Compound, Symmetry, Theory, Result
YAl3Cl12, P3112, r2SCAN+rVV10, formation energy from the elements -2.0 eV per atom
ordered Zr0.25Ti0.75Co, P4/mmm, r2SCAN, B0 150 GPa
AlTi6Sb2, P-62m, r2SCAN, zz component of the Al electric-field-gradient tensor in its principal axis system -1.88 ×10²¹ V/m²; ηQ(Al) 0.00; absolute value of eQV_zz/h at the aluminum nucleus 6.65 MHz; highest nuclear quadrupole resonance frequency of aluminum 2.00 MHz; zz component of the Sb electric-field-gradient tensor in its principal axis system 5.02 ×10²¹ V/m²; ηQ(Sb) 0.00
Au2Cu4La3, C2/m, r2SCAN, ε′(633 nm) -11; ε2 at 633 nm 6.6
PtY2Se, Cmcm, r2SCAN, L* 65; a* value -3; CIELAB b* -2; C* (CIELAB color) 4
La7SbS5, Cmcm, r2SCAN+rVV10, mean Bader effective charge QB of La 1.40 e; mean Bader effective charge QB of Sb -1.87 e; mean Bader effective charge QB of S -1.59 e
Tl2PdAs2Se6, P-3, r2SCAN+rVV10, n(Tl 6s) per atom summed over filled states 1.9; centroid of the occupied Tl 6s PDOS (E_VBM = 0) -4.71 eV; n(Tl 6p) per atom summed over filled states 1.0; n(Pd 4d) per atom summed over filled states 8.7; centroid of the occupied Pd 4d PDOS (E_VBM = 0) -4.01 eV; n(As 4s) per atom summed over filled states 1.7
AlAg8Mg2, Immm, r2SCAN, unscreened Drude plasma energy 6.25 eV; smallest principal value of unscreened ħω_p 4.78 eV; lowest-energy plasmon 7.41 eV; −ε1/ε2 at 633 nm 3.0; solar absorptivity of the opaque material 18 %; visible transmittance T_vis at a film thickness of 10 nm 41 %
GaFeMnCr, I-4m2, r2SCAN, partial DOS of Cr 3d states at EF per eV and Cr atom 0.68; partial DOS of Mn 3d states at EF per eV and Mn atom 0.69; partial DOS of Fe 3d states at EF per eV and Fe atom 1.09; partial DOS of Ga 4s states at EF per eV and Ga atom 0.055; partial DOS of Ga 4p states at EF per eV and Ga atom 0.36
CuNi2Cr, P4/mmm, r2SCAN, average Bader volume of Cr 10.2 Å3; average Bader volume of Ni 11.8 Å3; average Bader volume of Cu 11.0 Å3
InLaFr2Br6, Fm-3m, r2SCAN+rVV10, energy above the ground-state hull 63 meV atom⁻¹; ρ_calc 4.53 g/cc; ΔEf with SOC -1.823 eV per atom
BaAuScTe2Se, Cmcm, r2SCAN+rVV10, electron effective mass me* along the a direction 0.40 m0; me* along b 1.3 m0; electron effective mass along [001] 1.4 m0
ZnAg7F12, R-3, r2SCAN, volume 20 Å3/atom
Sn3P4O14, P-1, r2SCAN+SOC, SOC-induced valence-band spin splitting 0.00 meV; spin-splitting parameter α of the valence band 0.00 eV Å; spin splitting of the conduction band 0.00 meV; linear spin-splitting coefficient of the conduction band 0.00 eV Å
Au2PtLa5, Pbam, r2SCAN, partial DOS of La 5d states at EF per eV and La atom 1.34; partial DOS of La 4f states at EF per eV and La atom 0.15; partial DOS of Pt 5d states at EF per eV and Pt atom 0.13; partial DOS of Au 5d states at EF per eV and Au atom 0.085
B8 BeSe, -, r2SCAN, n(Se 4p) per atom summed over filled states 4.3; centroid of the occupied Se 4p PDOS (E_VBM = 0) -3.48 eV
NiCoTi6, I4/mmm, r2SCAN, net spin moment 0.0 Bohr magnetons per atom
Ir2RhFe, P4/mmm, r2SCAN, partial DOS of Fe 3d states at EF per eV and Fe atom 0.55; partial DOS of Rh 4d states at EF per eV and Rh atom 0.92; partial DOS of Ir 5d states at EF per eV and Ir atom 0.89
RbAuBrCl2, C2/m, r2SCAN+rVV10, average Bader volume of Rb 28.7 Å3; average Bader volume of Au 21.8 Å3; average Bader volume of Br 36.9 Å3; average Bader volume of Cl 29.5 Å3
CsZnPO4, P21/c, HSE06, theoretical energy band gap 6.0 eV
Ba8Ca3Nb5O24, I4/mmm, r2SCAN, mean Bader effective charge QB of Ba 1.60 e; mean Bader effective charge QB of Ca 1.56 e; mean Bader effective charge QB of Nb 2.82 e; mean Bader effective charge QB of O -1.32 e
AlCuPdZr, P-6m2, r2SCAN, L* 74; a* value -1; CIELAB b* 1; C* (CIELAB color) 2
Ga2RuNiCa, I-4m2, r2SCAN, volume 17 Å3/atom
AuNaGe, Imm2, r2SCAN, theoretical electronic band gap Eg with SOC included 0.00 eV
In5Y3, Cmmm, r2SCAN, ρλ along the worst axis 23.6 ×10⁻¹⁶ Ω m²
Ga2ZnNb, I-4m2, r2SCAN, Fermi-level density of states 0.31 per eV per atom
BiKCl4, C2/c, r2SCAN+rVV10 shifted to the HSE06 gap, long-wavelength limit of the optical refractive index n∞ 1.83; ion-clamped dielectric constant 3.36; index of refraction at 589 nm 1.89; Δn (long-wavelength limit) 0.048; double refraction for 589 nm light 0.050; Vd 21
Pd3FeSc4, P4/mmm, r2SCAN, net spin moment 0.2 Bohr magnetons per atom
In2MnCl4, Pbam, r2SCAN+U+rVV10 shifted to the HSE06 gap, "long-wavelength limit of the optical refractive index n∞ 2.20; ion-clamped dielectric constant 4.83; index of refraction at 589 nm 2.40; Δn (long-wavelength limit) 0.078; double refraction for 589 nm light 0.300; E_onset (direct absorption, α = 1/μm) 2.33 eV"
MgSnN, C2/m, HSE06, theoretical electronic band gap Eg with SOC included 0.00 eV
Fe3Mn, Fm-3m, r2SCAN, reflectance at 450 nm 43 %; reflectance at 550 nm 48 %; reflectance at 633 nm 46 %; reflectance at 650 nm 47 %
C9H14CdN3NaO10, P-1, HSE06, theoretical direct band gap 6.36 eV; theoretical electronic band gap Eg with SOC included 6.28 eV